First-principles data

r2SCAN+rVV10 run on otherwise H-terminated Si(001)-(2×1), reaction GeCl3* + H* → GeCl2* + HCl(g) (elimination from an adsorbed fragment; the group's Cl leaves with the other site's H) at the two atoms of one dimer (Si-GeCl3 and Si-H), 2.36 nm² supercell (remark: not checked against measurements; the path's product lies well above the lowest) finished: reaction energy ΔE with the products at infinite separation = 3.15 eV, reaction energy to the adsorbed products, before desorption = 2.82 eV, energy of desorption of the volatile reaction product = 0.34 eV
PBEsol ΔSCF on r2SCAN+rVV10 geometries run on clean CoSi2(111) with the surface stacking sequence Si/Co/Si, Si atom (in I2Si; bonded to 2 I, and to Co and Si of the surface) of reacted SiI4 (split into I2Si (on Co and Si) and 2 × I (on Co and Si)), surface coverage 0.91 nm⁻² (remark: not checked against measurements; other products may be lower) finished: XPS chemical shift of Si 2p3/2 vs. Si bonded to 4 I in SiI4(g) (adsorbate-free surface work function added) = -3.26 eV
hybrid DFT (HSE06) run on O vacancy in the vicinity of the a-HfO2/a-La2O3 interface, at a depth of 0.4 Å in amorphous HfO2 from interface 2, with 3 Hf and 1 La nearest neighbors (remark: one site in one model; a metastable level; the glass itself may hold the carrier; not converged with the cell's size; a lower structure may be missing; this method missed its lab check; includes rebonding) finished: unrelaxed trap level (+1 → +2, initial-state geometry) above the valence band top of amorphous La2O3 = 2.07 eV, relaxation energy after the vertical transition from charge +1 to +2 = 1.75 eV, 1D configuration coordinate offset ΔQ, charge states +2/+1 = 9.8 amu^½ Å
hybrid DFT (HSE06) run on α-Al2O3 (R-3c), Ir on Al's site, charge +3, spin 3/2, about C3 symmetry, nucleus: Ir with 6 O at 1.87 to 1.94 Å, part of the defect and with the most spin (remark: transition-metal guests' couplings missed their lab check; much of the isotropic part may be the PAW potential's error; the PAW potential made test molecules' isotropic parts too large; the orbital term is left out, and may be large; the isotropic part lacks core polarization; in a test radical the isotropic part was over 25% off the all-electron value) finished: isotropic ¹⁹³Ir hyperfine coupling a = -71.6 MHz
DD-r2SCAN + one-dimensional multiphonon theory with HSE06 coupling run on anatase TiO2, N on the O site (N_O), total spin moment of 0 μB in the +5 charge state and 1 μB in the +4 charge state (remark: it has rearranged away from the named sites; one charge is never the lowest (negative U); from an extrapolated curve; other routes probably dominate; such values missed their lab check badly, and real capture can be far faster) finished: direct non-radiative multiphonon capture cross-section for electrons at 300 K, defect initially in charge state +5 = 9.4e-15 cm²
RPBE//r2SCAN+rVV10 run on GaN(0001), with OH on three in four of the top Ga atoms and H2O on the rest, reaction O-H* + WF6 → O-WF5* + HF (first ligand exchange), 1.05 nm² surface cell (remark: r2SCAN+rVV10 missed its lab check on barriers; a higher saddle may lie on the way; other bonds change too; the polar slab has an unscreened field) finished: activation energy from the adsorbed state = 0.93 eV, ETS − E(separated reactants) = 1.02 eV, reverse barrier from an intermediate = 1.02 eV, overall barrier height, largest energy difference between any state and a later, higher one, counting desorption = 1.02 eV
transition-state theory on r2SCAN+rVV10 run on hydroxylated bixbyite In2O3(111), with 3.4 bridging OH per nm², reaction O-H* + InCl3 → O-InCl2* + HCl (first ligand exchange), 1.78 nm² cell (remark: this method missed its lab check on barriers; a barrierless path may exist; a higher saddle may lie on the way; the products lie above the transition state; the saddle may be that of another motion) finished: lg(k/s⁻¹), adsorbed state → TS, at 100 °C = -9.2, lg(k/s⁻¹), adsorbed state → TS, at 200 °C = -4.4, lg(k/s⁻¹), adsorbed state → TS, at 300 °C = -1.3, lg(k/s⁻¹), adsorbed state → TS, at 400 °C = 0.9
LAK on r2SCAN geometries run on amorphous In-Ga oxide (In:Ga = 1:5), O atom (bonded to 3 Ga at 1.84 to 1.95 Å) (the lower in coupling of 2 such), defect-free, quenched sample 7 (remark: such values missed their lab check; a learned potential made the glass) finished: C_Q(¹⁷O) = 4.85 MHz
r2SCAN ΔSCF run on amorphous In-Ga-Zn-O (In:Ga:Zn = 2:1:2), O atom (neighbours Zn at 1.96 Å (which has 4 O), Ga at 2.04 Å (5 O), In at 2.11 Å (6 O), Zn at 2.24 Å (5 O); 3.94 Å from the defect) at an O vacancy holding two H (charge 0; as two H on metals; the missing O was bonded to 2 In and 1 Zn; nearest metals Zn at 2.0 Å, In at 2.1 Å, Zn at 2.9 Å, In at 3.1 Å and Zn at 3.4 Å) (remark: not checked against measurements; a learned potential made the glass; includes a lasting rearrangement of the glass) finished: O 1s core-level binding energy shift relative to the O average in the defect-free film = -0.37 eV
transition-state theory on PBEsol with r2SCAN+rVV10's prefactor run on Co/Ag(100), single adatom at a close-packed step (remark: the same calculation in r2SCAN+rVV10 missed its lab check on barriers) finished: downhill hop rate across the step edge, per path, 25 °C = 1.4e-05 s⁻¹, downhill hop rate across the step edge, per path, 100 °C = 0.044 s⁻¹, downhill hop rate across the step edge, per path, 250 °C = 440 s⁻¹, downhill hop rate across the step edge, per path, 400 °C = 72000 s⁻¹
DFT (PBEsol) run on polar orthorhombic (Pca21) HfO2 with La on 6.25% of the cation sites and compensating vacancies on 1.56% of the O sites, (111) film at +1% biaxial strain, one quasi-random Hf30La2O63 cell, uniform polarization reversal with the polar and spacer layers swapping roles (remark: the same calculation in r2SCAN+rVV10 missed its lab check; real films switch at far lower fields) finished: ideal coercive field from the steepest point of the switching energy profile, forward = 14.2 MV/cm, ideal coercive field from the steepest point of the switching energy profile, backward = 8.3 MV/cm
r2SCAN+rVV10 on rev-vdW-DF2 geometries run on single Sr atom on freestanding 1H-phase NbS2 monolayer with two S vacancies on opposite faces at nearest sites (remark: not checked against measurements; a trap on the path costs more to leave; noisy, as this method makes the sheet falsely magnetic) finished: Eb for penetration through the sheet, from the landing site = 3.69 eV
PBE0-D3(BJ) on r2SCAN+rVV10 geometries run on amorphous SiO2 with one OH group to six Si (modelled as Si36O75H6), reaction Si-OH + CH3OH → Si-OCH3 + H2O of one molecule with one Si-OH bond, at one 1.61 Å bond picked as typical, with the attacked Si bonded to 4 O, and the leaving O to 1 H and 1 Si at an angle of 127° to the bond (remark: the glass is a bond-switching model; the highest of 2 saddles; a higher saddle may lie on the way) finished: calculated supercell bandgap at the Γ point in the transition state = 6.98 eV
hybrid DFT (HSE06) run on h-BN (P63/mmc), C on B's site next to Mg on B's site, at the measured lattice, charge +1, spin 1/2, about C1 symmetry, nucleus: N with 2 B at 1.40 to 1.41 Å and 1 Mg at 1.94 Å, 2.66 Å from the atom with the most spin finished: isotropic hyperfine parameter A_iso of ¹⁴N = 40.0 MHz, ¹⁴N anisotropic hyperfine constant b (A∥ = a + 2b) = 13.6 MHz, ¹⁴N quadrupole coupling constant e²qQ/h = -1.27 MHz, η = 0.80, atomic spin population (Voronoi partitioning) = 0.257 electrons, PAW-sphere s spin population of the atom = 0.017 electrons
r2SCAN-D4//ωB97X-D3(BJ) run on the gas-phase protolysis CrO2Cl2 + (CH3)2NNH2 → CrO2(CH3N(CH3)NH)Cl + HCl (remark: the same calculation in ωB97M-V missed its lab check on transition metals' reaction enthalpies) finished: ΔHr(T = 298 K) = -33.1 kJ mol⁻¹
r2SCAN+rVV10//rev-vdW-DF2 run on Si2H6* → SiH3SiH2* + H* step on NiSi(111) with Ni/Si termination and a dmap precoverage of 1.9 nm⁻², 1.54 nm² cell, dmap: 1-dimethylamino-2-propoxide (remark: the same calculation in rev-vdW-DF2 missed its lab check on clean surfaces' barriers; the layer has a lower arrangement that the search missed; the surface itself rearranges) finished: ETS relative to the gas-phase reactant = -0.53 eV
HSE06 on r2SCAN geometries run on glassy Ga2O3, Ga atom (bonded to 4 O; 3.20 Å from the defect) at interstitial H (charge -1; as a hydroxyl; nearest metals Ga at 2.5 Å, Ga at 2.5 Å, Ga at 2.7 Å, Ga at 3.2 Å and Ga at 3.2 Å) (remark: such values missed their lab check; a learned potential made the glass; metals trap two of the electrons) finished: ⁷¹Ga quadrupolar coupling constant C_Q = -16.6 MHz
hybrid DFT (HSE06) run on C-type Y2O3, Ge-vacancy pair (Ge_Y–Vac_O), lowest-energy structure taken separately for each charge (remark: it may have changed its form; not checked against measurements) finished: formation energy relative to the unstrained crystal at -1.5% hydrostatic volume strain, charge +3, Fermi energy at the valence band edge = -135 meV, formation energy relative to the unstrained crystal at -2% biaxial strain in the (001) plane, most stable orientation, defect charge +3, Fermi energy at the valence band edge = -129 meV
r2SCAN with semicore states run on amorphous In-Ga oxide (In:Ga = 2:1), O atom (bonded to 1 In and 2 Ga at 1.83 to 2.15 Å), defect-free, quenched sample 8 (remark: such values missed their lab check; a learned potential made the glass) finished: C_Q(¹⁷O) = 5.30 MHz
hybrid DFT (HSE06) run on m-ZrO2, Ca-Ta pair (Ca_Zr–Ta_Zr), charge -2, spin 1/2, about C1 symmetry, nucleus: Zr with 7 O at 2.07 to 2.27 Å, 3.46 Å from the atom with the most spin (remark: not checked against measurements) finished: e²qQ/h (⁹¹Zr) = -19.4 MHz, η = 0.38
optB88-vdW on rev-vdW-DF2 geometries run on bare NiAl(110), ordered monolayer of the phosphonic acid C10H6F17O3P (R-PO(OH)2 → RPO3* + H2, R = 1H,1H,2H,2H-perfluorodecyl), 3.46 molecules per nm², 2 per cell (remark: not checked against measurements; noisy by about 0.05 eV) finished: substrate work function before coating = 4.90 eV
rev-vdW-DF2 run on α-cristobalite SiO2(101) with 4.9 single silanols per nm², band of the antisymmetric C-H stretch of CH3 bonded to two Al (the lower in wavenumber of 2 such; one mode per cell) at the reacting site after the step O-SiMe3* + Al2Me6 → O-Al2Me5* + SiMe4 (earlier: SiMe3(NMe2) binds at O-H and loses NMe2 as HNMe2), 1.6 nm² cell (remark: not checked against measurements; the product may have lower forms) finished: surface-normal component of the infrared intensity per cell = 0.8 km/mol
r2SCAN with HSE06 band edges + a polaron self-interaction correction run on bixbyite Dy2O3, Be on the Dy site (Be_Dy), substitutional site 8a, coordination number 6 with O ligands, mean bond length at the site 2.28 Å (remark: such peaks were too low in GaN; this method missed its lab check on levels) finished: luminescence band maximum for radiative capture of an electron by the defect with charge 0 = 2.86 eV
DFT (r2SCAN) run on InGaZnO4 (amorphous, quench rate = 3 K/ps), O atom (of a hydroxyl; neighbours In at 2.14 Å (which has 5 O), In at 2.25 Å (5 O); H at 0.979 Å; 0.98 Å from the defect) at interstitial H (charge +1; as a hydroxyl; nearest metals In at 2.6 Å, In at 2.6 Å, In at 2.6 Å, Zn at 2.7 Å and Zn at 3.0 Å) (remark: not checked against measurements; a learned potential made the glass; without the cell's charged background, about 0.2 eV higher per unit of positive charge; with the core hole its sign may differ) finished: initial-state O 1s binding energy relative to the average for oxygen in the defect-free film = 0.41 eV, change in the atom's initial-state O 1s binding energy on introducing the defect = 0.81 eV